Simulation summary

r²SCAN gives the (110) face of Cu2Ni [Fm-3m] (thickness t = 5.6 Å) a surface energy γ of 1.49 J/m2.
PET-OMat-S (machine-learned potential) gives the (10-10) surface of CoAg [R-3m] (3.9 Å film) a surface energy γ of 1.15 J/m2.
PBEsol predicts that the (11-20) surface of delafossite CuInO2 [R-3m] (8.3 Å film) has a surface energy γ of 0.98 J/m2.
PBEsol gives the (100) face of InNi2Sb [Pmn2_1] (thickness t = 3.8 Å) a surface energy γ of 1.11 J/m2.
Measurements on O2Si (amorphous) find a mean surface energy of 0.26 J/m² (296 K, total surface energy, anhydrous, heat of solution). Vashishta (force field) gives the (100) face of alpha-cristobalite O2Si (thickness t = 5.0 Å) (remark: doubtful: this method may have relaxed the cell to another structure than the given one) a surface energy γ of 0.44 J/m2.
rev-vdW-DF2 predicts that the (11-20) surface of WC-type MoN [P-6m2] (5.7 Å film) has a surface energy γ of 2.34 J/m2.
Measurements on Al (Fm-3m) find a mean surface energy of 0.98 J/m². RPBE+D3 predicts that the (111) surface of Al [Fm-3m] (9.2 Å film) has a surface energy γ of 1.10 J/m2.
PBEsol gives the (11-20) face of BiLiO3 [R-3c] (thickness t = 8.1 Å) a surface energy γ of 1.17 J/m2.
LDA predicts that the (100) face of AsIn3P2 [Imm2] (thickness t = 6.3 Å) has a surface energy γ of 0.77 J/m2.
LDA predicts that the (11-20) face of hcp Ir [P6_3/mmc] (thickness t = 8.3 Å) (remark: doubtful: it includes the strain energy of another functional's geometry) has a surface energy γ of 3.50 J/m2.
MACE-MPA-0+D3(BJ) (machine-learned potential) predicts that the (001) face of α-cristobalite GeO2 (thickness t = 10.8 Å) has a surface energy γ of 1.51 J/m2.
PBE predicts that the (11-20) face of AsGaInP [P3m1] (thickness t = 8.3 Å) has a surface energy γ of 0.47 J/m2.